DFT results

Q: What does r²SCAN+rVV10 give for a slab of Si0.5Ge0.5(100)-(2×1) with each dimer atom's dangling bond saturated by one H and a further 19.6 O atoms adsorbed per nm² (1.23 nm² cell) (remark: a rebuilt layer, which a real surface needn't reach; from a provisional projection; one random arrangement of the alloy)?
A: The mean ICOHP of the intact back bonds to Ge, Si before the modification (surface Ge bonded to 2 O of the added atoms) is -5.25 eV and the mean ICOHP of the intact back bonds to Ge, Si after the modification (surface Ge bonded to 2 O of the added atoms) is -5.15 eV.